First-principles data

We ran LDA on LaFI2 (P6_3/mmc) and found that its mean electron effective mass is 1.38 m_e. We ran r²SCAN+rVV10 on LaInCN2O2 (P3m1) and found that its mean electron effective mass is 0.68 m_e. When VAg3S3Se (R3m) is calculated with vdW-DF3-opt1 (remark: doubtful), the mean electron effective mass is 4.21 m_e. We ran PBEsol on Ca2Ba2As2O (I4/mmm) and found that its mean electron effective mass is 0.14 m_e. We ran r2SCAN on Ga2In2ScN5 (R3m) and found that its mean electron effective mass is 0.17 m_e. We ran rVV10+U on ZnCd2BeTe4 (R3m) and found that its mean electron effective mass is 0.09 m_e. When Nb3HfO6 (R-3) is calculated with r2SCAN (remark: doubtful), the mean electron effective mass is 2.80 m_e. When RbCsTeF6 (P3) is calculated with PBEsol+D3(BJ) (remark: doubtful), the mean electron effective mass is 3.39 m_e. We ran HSE06 on CsNbO3 (R3m) and found that its mean electron effective mass is 1.45 m_e. We ran HISS on In2Cu2SeSTe2 (C2) and found that its mean electron effective mass is 0.13 m_e. When NbBaSbO6 (Cm) is calculated with PBEsol, the mean electron effective mass is 0.74 m_e. We ran r2SCAN on Zn3Cd2S3Se2 (R3m) and found that its mean electron effective mass is 0.15 m_e. When PtSO4 (I-4) is calculated with PBEsol, the mean electron effective mass is 3.74 m_e. We ran rev-vdW-DF2 on Cd2Pb3S5 (R-3m) (remark: doubtful) and found that its mean electron effective mass is 0.19 m_e. When InKCs2Br3Cl (Pm) is calculated with HLE16, the mean electron effective mass is 0.92 m_e. We ran PBEsol on K3NaMoWO8 (P3m1) (remark: doubtful) and found that its mean electron effective mass is 4.80 m_e. We ran r2SCAN on ZnHgBeTe3 (Imm2) and found that its mean electron effective mass is 0.11 m_e. We ran r2SCAN on InScO3 (Pmn2_1) and found that its mean electron effective mass is 0.35 m_e. When In2Te5 (diindium pentatelluride) (I4/m) is calculated with PBEsol, the mean electron effective mass is 0.30 m_e. When K2RbNaOI2 (I4mm) is calculated with LDA, the mean electron effective mass is 0.31 m_e. When BaAl2S2Se2 (Cccm) is calculated with r2SCAN (remark: doubtful), the mean electron effective mass is 0.67 m_e. When CsNaAg2Se2 (P-3m1) is calculated with MS-PBEl (remark: doubtful: the gap is so narrow that the bands may be inverted), the mean electron effective mass is 0.05 m_e. We ran WC on RbCs3Br3I (Amm2) and found that its mean electron effective mass is 0.37 m_e. We ran r2SCAN on Al2Ga2As2PSb (P2) and found that its mean electron effective mass is 0.14 m_e. We ran MVS on ordered InP0.6As0.4 (Imm2) and found that its mean electron effective mass is 0.11 m_e. When SrSnN2O8 (C2/m) is calculated with PBEsol, the mean electron effective mass is 0.64 m_e. We ran PBEsol on LaAg5Ba2Se5S (Cm) (remark: doubtful) and found that its mean electron effective mass is 0.55 m_e. When K2CsF3 (P-3m1) is calculated with r2SCAN, the mean electron effective mass is 0.47 m_e. When SnKH (Ama2) is calculated with revTPSS, the mean electron effective mass is 0.47 m_e. When KAcSeTe (R3m) is calculated with r2SCAN, the mean electron effective mass is 0.54 m_e. We ran HSE03 on InScS2 (R-3m) and found that its mean electron effective mass is 0.69 m_e. We ran HSE06 on Cd2MgPClI2 (Pm) and found that its mean electron effective mass is 0.27 m_e.